FeAu2In2 (P-3m1) / r2SCAN / magnetic moment per atom: 0.63 μ_B/atom
Ba2MnTeO6 (Fm-3m) / HSEsol / magnetic moment per atom: 0.50 μ_B/atom
ZnMnAsO (P4/nmm), spins up-up-down-down / SOGGA / magnetic moment per atom: 0.00 μ_B/atom
MnPtCoAl (F-43m) / LDA+SOC / magnetic moment per atom: 1.24 μ_B/atom